Simulation summary

[r²SCAN with HSE06 band edges] tetragonal Ba₂HfO₄ [I4/mmm], Nb_Hf defect, Δμ at the growth limit of lowest defect ΔHf: formation energy (charge +1, Fermi level at VBM) = -3.75 eV, formation energy (charge 0, Fermi level at VBM) = 0.24 eV, formation energy (charge -1, Fermi level at VBM) = 4.75 eV, formation energy (charge -2, Fermi level at VBM) = 9.59 eV
[r²SCAN+SOC] trigonal BaCaNi₃ [P3m1]: magnetocrystalline anisotropy energy per unit volume = 0.040 MJ/m³, MCA energy = 0.015 meV per magnetic atom
[r2SCAN] orthorhombic Ba₂(CO₃)F₂ [Pbcn], absolute temperature 300 K: median lifetime of heat-carrying phonons = 5.4 ps
[G0W0@r²SCAN, plus r²SCAN's shift by spin-orbit coupling] cubic BaSrTi₂O₆ [Fm3̄m], with r2SCAN cell and atomic positions: calculated band-gap energy = 3.29 eV [experiment: Ba0.5Sr0.5TiO3 (alloy, Pm-3m): optical gap 3.05 eV (film, spin-coated at 5500 rpm on Si, annealed at 850 C, Tauc plot from reflectance)]
[r²SCAN+rVV10] orthorhombic La₃AuO [Pnma], 197Au Mössbauer resonance: Au quadrupole splitting = 2.13 mm/s, Vzz at the Au nucleus = 18.9 ×10²¹ V/m², ηQ(Au) = 0.63
[r²SCAN0] AlB2-type TiB2 [P6/mmm]: E_form = -1.16 eV/atom [experiment: formation enthalpy -323.8 kJ/mol, or -1.119 eV/atom (298 K)]
[r2SCAN] tetragonal Ba₅AgIn₂ [I4/mcm]: volume per atom = 44.9 Å^3/atom
[HSE06] cubic indium phosphide (100)/tetragonal magnesium silicon arsenide (001) heterojunction, fit 2 (remark: not checked against measurements): VBM of InP relative to MgSiAs₂ = -0.09 eV